Simulation summary

tetragonal lithium zinc thiophosphate (I-4, no. 82)
functional: r2SCAN
lowest ω_opt(Γ) (< 0 if imaginary): 86.52 1/cm
⟨ε∞⟩: 4.530
long-wavelength index of refraction (isotropic average): 2.128
birefringence (ne − no): 0.018